BST50 (#225) | PBEsol | cell volume per atom 12 Å³ per atom
MoVS₂Se₂ (#156), S-site P (P_S) (next to 3 Mo), 1 in 8 | PBE+D3(BJ) | mean density of states in a window of roughly ±0.4 eV centred on EF 0.393 states/eV per atom | spin polarisation in the vicinity of the Fermi level -20.16 % | total spin moment ms of the cell 3.183 μB | maximum local spin moment 0.733 μB
Cd₃SSeTe (#8), (0 1 0) surface, 4.3 Å film | AM05 | EA 3.4 eV
SnSSe (#11), two-dimensional crystal, 2 layers | HSE06+D3(BJ) | calculated Eg (direct) 1.687 eV
HfZr₂Ni₃Al₃ intermetallic (#38) | PBEsol | cell volume per atom 15 Å³ per atom
gold phosphide Au₂P₃ (#12) | PBEsol | Au–neighbour distance averaged over the 2 closest atoms 2.344 Å
iron pyrite (FeS₂), (0 0 1) surface, 8.0 Å film | PBE (remark: doubtful) | calculated band gap Eg 0.5 eV
Li₃Ga₂ intermetallic (#166), (0001) surface, 9.2 Å film | PBEsol | mean density of states in a window of roughly ±0.2 eV centred on EF 0.467 states/eV per atom
rock salt aluminum arsenide (#225), (0 0 1) surface, 13.1 Å film | MS2 | mean density of states in a window of roughly ±0.2 eV centred on EF 0.388 states/eV per atom
WRh₃ intermetallic (#194), (0001) surface, 8.7 Å film | MACE-MPA-0 (machine-learned potential) | surface formation energy 2.2 J m⁻²
NiCu₃ intermetallic (#47), (1 1 0) surface, 6.1 Å film | PBEsol | surface formation energy 1.8 J m⁻²
ordered Zr₀.₅Ti₀.₅O₂ (#13), neutral Zr-site vacancy (V_Zr), 36-atom cell | r²SCAN | total spin moment ms of the cell 2 μB | maximum local spin moment 0.583 μB
behierite (BTaO₄), (1 1 0) surface, 4.4 Å film | PBE | EA 5.0 eV
HfGeSi₂O₈ (#21) | PBEsol | mean clamped-ion dielectric constant 3.779 | mean long-wavelength refractive index 1.944
GaAl2As3 (Immm), (001) surface, 11.2 Å film | LDA | surface formation energy 0.9 J m⁻²
Ge3SSeTe (P3m1), (11-20) surface, 7.9 Å film | PBEsol | EA 4.1 eV